Simulation summary

Q: What does r2SCAN give for La4Cu6MgS10 (space group #2)?
A: The C45 is -4.6 GPa, the C46 is -3.4 GPa and the C56 is 3.1 GPa.

Task: estimate the r²SCAN+rVV10 result for CaY2Se4 (space group #10).
Answer: C46 6.6 GPa

Q: What does r2SCAN give for TiTa3 (space group #225)?
A: The C11 is 212 GPa, the C12 is 146 GPa and the C44 is 53.9 GPa.

Task: estimate the r2SCAN result for Cr2RuC (space group R3m).
Answer: C11 452 GPa, C12 117 GPa, C13 115 GPa, C33 433 GPa, C44 109 GPa and C14 -8.0 GPa

Q: What does r2SCAN give for Li2C2O4 (space group P21/c)?
A: The C46 is 0.4 GPa.

Q: What does r2SCAN give for Lu2BiO2 (space group #139)?
A: The C11 is 155 GPa, the C12 is 82.2 GPa, the C13 is 35.1 GPa, the C33 is 129 GPa, the C44 is 21.9 GPa and the C66 is 67.0 GPa.

Task: estimate the r2SCAN result for WRhIr2 (space group #40).
Answer: C44 206 GPa, C55 160 GPa and C66 168 GPa

Task: estimate the r2SCAN result for Y2Ru2Ge2C (space group #12).
Answer: C11 235 GPa, C12 84.8 GPa, C13 56.4 GPa, C22 222 GPa, C23 107 GPa and C33 195 GPa